First-principles data

Task: estimate the DD-r2SCANH with spin-orbit coupling result for the lithium indium sulfide LiInS$_{2}$ (No. 141).
Answer: computed E$_{gap}$ 2.2 eV
In the lab, LiInS2 (Pna21) shows a band gap of 3.54 eV (single crystal).

Task: estimate the r2SCAN result for the (101) surface plane of indium gallium rhenium nitride In$_{7}$Ga$_{16}$ReN$_{24}$ (No. 6).
Answer: surface energy per unit area 1.5 J/m²

Task: estimate the HSE06 result for the calcium tin fluoride CaSnF$_{6}$ (No. 84).
Answer: computed minimum direct band gap 7.22 eV

Q: What does HSE06 give for the magnesium zinc selenide MgZn$_{3}$Se$_{4}$ (No. 121)?
A: The computed minimum direct band gap is 2.74 eV.

Task: estimate the r2SCAN result for Re$_{5}$GeB$_{2}$ (No. 140).
Answer: D$_{calc}$ 17.22 g/cc, ΔE vs. competing phases 247 meV/atom, E$_{coh}$ 6.71 eV/atom and DOS at E$_{F}$ 0.57 per eV per atom

Q: What does G0W0 with spin-orbit coupling give for Be$_{2}$Sn$_{3}$Se$_{3}$S$_{3}$Cl$_{4}$ (No. 10)?
A: The computed E$_{gap}$ is 1.9 eV.

Q: What does r2SCAN+rVV10 give for In2Se3 (Fddd)?
A: The D$_{calc}$ is 5.99 g/cc, the ΔE vs. competing phases is 20 meV/atom and the E$_{coh}$ is 3.33 eV/atom.
Measurements on In2Se3 (P63/mmc) find a density of 5.67 g/cm³. Measurements on In2Se3 (phase not stated) find a cohesive energy of 3.05 eV per atom (heats of formation).

Q: What does HSE06 give for the barium aluminum sulfide Ba$_{2}$Al$_{2}$S$_{5}$ (No. 15)?
A: The computed minimum direct band gap is 4.43 eV, the computed electronic band gap E$_{g}$ with SOC included is 4.31 eV, the D$_{calc}$ is 3.44 g/cc and the ΔE vs. competing phases is 2 meV/atom.